Computed values

Within r2SCAN+rVV10, ICl3 (iodine trichloride) (P-1, triclinic) (external pressure of 0.5 GPa) is found to have a calculated min. direct gap of 2.025 eV. Within PBEsol, Ta2S5 (C2/c, monoclinic) (remark: doubtful) is found to have a me* of 0.24 m_0.